Computed values

| Formula | Space group | System | Functional | Remark | Result |
|---|---|---|---|---|---|
| MoSi2 | I4/mmm, no. 139 | W dissolved, rich limits set by the pure elements or spontaneous vacancies, ignoring other compounds | RPBE on r²SCAN geometries | not checked against measurements; may not be converged with the cell's size; this route is in doubt | Q_int (equilibrium, Mo-rich, from the most stable site) 8.39 eV; Q_int (equilibrium, Si-rich, from the most stable site) 9.77 eV |
| TiB2 | P6/mmm | dissolved Mo, rich limits set by the pure elements or spontaneous vacancies, ignoring other compounds | PBEsol on r²SCAN geometries | not checked against measurements; may not be converged with the cell's size; this route is in doubt | Q_int (equilibrium, Ti-rich, from the most stable site) 11.79 eV; Q_int (equilibrium, B-rich, from the most stable site) 15.18 eV |
| CoSi2 | Fm-3m, no. 225 | Ge dissolved, rich limits set by the pure elements or spontaneous vacancies, ignoring other compounds | PBEsol on r²SCAN geometries | not checked against measurements; a lower, disordered structure isn't counted; this route is in doubt | Q_int (equilibrium, Co-rich, from the most stable site) 4.76 eV; Q_int (equilibrium, Si-rich, from the most stable site) 3.98 eV |
| W | Pm-3n, no. 223 | Co dissolved | DFT (r2SCAN) | this method missed its lab check | Q_int (equilibrium, from the most stable site) 4.83 eV |
| TiSi2 | Fddd, no. 70 | Rh dissolved, rich limits set by the pure elements or spontaneous vacancies, ignoring other compounds | optB86b-vdW on r²SCAN geometries | not checked against measurements | Q_int (equilibrium, Ti-rich, from the most stable site) 2.48 eV; Q_int (equilibrium, Si-rich, from the most stable site) 3.58 eV |
| Ta4N3 | I4/mmm, no. 139 | W dissolved, an ordered alloy, rich limits set by the pure elements or spontaneous vacancies, ignoring other compounds | RPBE on r²SCAN geometries | not checked against measurements | Q_int (equilibrium, Ta-rich, from the most stable site) 9.92 eV; Q_int (equilibrium, N-rich, from the most stable site) 10.00 eV |
| TaC | Fm-3m, no. 225 | Mn dissolved, rich limits set by the pure elements or spontaneous vacancies, ignoring other compounds | PBEsol on r²SCAN geometries | not checked against measurements | Q_int (equilibrium, Ta-rich, from the most stable site) 5.99 eV; Q_int (equilibrium, C-rich, from the most stable site) 6.42 eV |
| NbN | P-6m2 | dissolved Ru, rich limits set by the pure elements or spontaneous vacancies, ignoring other compounds | RPBE on r²SCAN geometries | not checked against measurements | Q_int (equilibrium, Nb-rich, from the most stable site) 7.92 eV; Q_int (equilibrium, N-rich, from the most stable site) 9.83 eV |